Calculated properties

Calculations on Fe2(SO4)3 (space group P21/c) with r2SCAN+U yield an elongation of the equilibrium crystal habit of 1.224, a flatness of the equilibrium crystal shape of 1.11, a proportion of the equilibrium particle surface occupied by the dominant facet type of 35 %, an area-weighted mean surface energy from the Wulff construction of 0.60 J m-2, an energy of formation for a particle 5 nanometres in size of -1.541 eV per atom and a particle sphericity from the Wulff construction of 0.89.